{"formula": "rhombohedral Sn3Ge2SiN8", "sg": "R3m, rhombohedral", "case": "point defect V(N)× (site 4 of 4), 56-atom host supercell", "xc": "PBEsol", "remark": "doubtful: the moment doesn't fit the electron count, so bands are partly filled on this k-mesh", "calculated widest gap near the Fermi level [eV]": 0.752, "calculated gap between filled and empty levels [eV]": 0.000}
{"formula": "cubic InAgCa2", "sg": "Fm-3m, cubic", "case": "point defect Ag(In)×, 32-atom host supercell", "xc": "PBEsol", "density of states within about 0.4 eV of the Fermi level [states/eV per atom]": 0.624}
{"formula": "tetragonal RhZnLaGe2", "sg": "I-4m2, tetragonal", "xc": "PBEsol", "density of states within about 0.2 eV of the Fermi level [states/eV per atom]": 0.537, "shear modulus (Hill average) [GPa]": 47.12, "Young's modulus (Hill average) [GPa]": 124.1, "elastic constant C11 [GPa]": 173.0, "elastic constant C12 [GPa]": 71.17, "elastic constant C13 [GPa]": 89.70}
{"formula": "hexagonal Ga3MnLa3Ge2", "sg": "P-62m, hexagonal", "xc": "PBEsol", "remark": "not the ground state; without LO-TO splitting", "highest zone-center phonon frequency [cm-1]": 198}
{"formula": "ordered GaP0.5As0.5", "case": "thin (110)-oriented layer, around 10 angstroms thick, outermost arsenic swapped out for nitrogen", "xc": "r2SCAN", "remark": "doubtful: the cells may differ in a second way, such as a distortion that only some of them made, so their differences needn't come from the stated change", "electron affinity [eV]": 4.3}
{"formula": "monoclinic Rb2HOBr", "sg": "P21/m, monoclinic", "case": "(010) facet, t_film = 8.8 Å", "xc": "LDA", "electron affinity [eV]": 1.9}
{"formula": "PtCo3Rh", "case": "thin (11-20)-oriented layer, around 8 angstroms thick, outermost rhodium swapped out for nickel", "xc": "HISS", "net magnetic moment [μB/atom]": 1.5}
{"formula": "Al2NiPt", "case": "thin (110)-oriented layer, around 8 angstroms thick, outermost aluminum swapped out for iron", "xc": "PBEsol", "net magnetic moment [μB/atom]": 0.9}
{"formula": "ScTbGe", "case": "thin (001)-oriented layer, around 8 angstroms thick, outermost terbium swapped out for erbium", "xc": "PBEsol", "work function [eV]": 2.4}
{"formula": "cubic Ga2Ti6O", "sg": "Fm-3m, cubic", "xc": "PBEsol", "lowest optical phonon at the zone centre (negative if imaginary) [cm⁻¹]": 151.3}
{"formula": "monoclinic Bi5Cu2O12", "sg": "C2/m, monoclinic", "case": "point defect V(O)× (next to 2 Bi and 2 Cu), 38-atom host supercell", "xc": "r2SCAN", "mean outward shift of the defect site's first shell of neighbours [Å]": 0.090, "largest shift of a host atom [Å]": 0.353}
{"formula": "Hf2Au2In", "sg": "P42/mnm", "case": "Tl substituting for In, 1 in 8", "xc": "r2SCAN", "lattice constant a [Å]": 7.557, "lattice constant c [Å]": 6.976, "mean distance from the doped site to its 14 nearest neighbours [Å]": 3.256, "change in volume per atom [%]": 0.190}
{"formula": "rhombohedral Rh3Y2Ge", "sg": "R-3m, rhombohedral", "case": "point defect Ca(Y), site fraction 1/8", "xc": "r2SCAN", "lattice constant a [Å]": 5.572, "lattice constant c [Å]": 11.81, "mean distance from the doped site to its 16 nearest neighbours [Å]": 3.168, "change in volume per atom [%]": -0.042}
{"formula": "CaPd2Sn", "sg": "Pmmn", "case": "(010) surface, 10.2 Å film", "xc": "r2SCAN", "surface energy [J/m2]": 1.1}
{"formula": "orthorhombic Mo3Ti", "sg": "Cmmm, orthorhombic", "case": "point defect V(Mo)× (next to 6 Mo and 2 Ti), 36-atom host supercell", "xc": "HSE06", "density of states within about 0.4 eV of the Fermi level [states/eV per atom]": 0.702}
{"formula": "double perovskite CaHe2ZrF6", "case": "(110) facet, t_film = 6.0 Å", "xc": "HSE06", "mean distance to the nearest neighbour [Å]": 2.189, "distance between the film's outermost nuclei [Å]": 6.017, "shortest distance between two atoms [Å]": 1.901}